Simulation summary

| compound | space group | case | method | result |
|---|---|---|---|---|
| intermetallic Sc2Mn3Fe | P63/mmc | - | SevenNet-l3i5 (machine-learned potential) | C44 11.37 GPa; VRH Poisson's ratio 0.423; longitudinal sound velocity v_l (polycrystalline) 5.354 km/s; polycrystalline shear wave velocity 1.954 km/s; Debye temperature (elastic) 273.6 K |
| AgScSiSe4 | I-4 | - | PET-OMAD-S (machine-learned potential) | C44 9.76 GPa; VRH Poisson's ratio 0.363; longitudinal sound velocity v_l (polycrystalline) 3.198 km/s; polycrystalline shear wave velocity 1.482 km/s; Debye temperature (elastic) 170.5 K |
| NaInSbH | P63mc | - | PET-MAD-S 1.6 (machine-learned potential) | C44 12.33 GPa; VRH Poisson's ratio 0.250; longitudinal sound velocity v_l (polycrystalline) 3.237 km/s; polycrystalline shear wave velocity 1.869 km/s; Debye temperature (elastic) 212.3 K |
| copper aluminum disulfide | P42/m | - | PET-MAD-S 1.6 (machine-learned potential) | C44 3.74 GPa; VRH Poisson's ratio 0.271; longitudinal sound velocity v_l (polycrystalline) 2.959 km/s; polycrystalline shear wave velocity 1.658 km/s; Debye temperature (elastic) 191.6 K |
| Hf2FeAl | P4/mmm | - | PET-OMat-S (machine-learned potential) | C44 48.11 GPa; VRH Poisson's ratio 0.363; longitudinal sound velocity v_l (polycrystalline) 4.136 km/s; polycrystalline shear wave velocity 1.919 km/s; Debye temperature (elastic) 248.7 K |
| SrFeSn3 | I4mm | - | PET-OMat-S (machine-learned potential) | C44 14.92 GPa; VRH Poisson's ratio 0.328; longitudinal sound velocity v_l (polycrystalline) 3.579 km/s; polycrystalline shear wave velocity 1.812 km/s; Debye temperature (elastic) 205.0 K |
| In7P6Sb | R3m | - | PET-OMat-S (machine-learned potential) | C44 24.58 GPa; VRH Poisson's ratio 0.280; H_V (empirical estimate) 4.124 GPa; longitudinal sound velocity v_l (polycrystalline) 4.335 km/s; polycrystalline shear wave velocity 2.397 km/s; Debye temperature (elastic) 262.7 K |
| CaCo2Ga2 | I4/mmm | on the lattice of CaCo2Si2 | PET-OMat-S (machine-learned potential) | C44 41.36 GPa; VRH Poisson's ratio 0.385; longitudinal sound velocity v_l (polycrystalline) 5.291 km/s; polycrystalline shear wave velocity 2.287 km/s; Debye temperature (elastic) 311.6 K |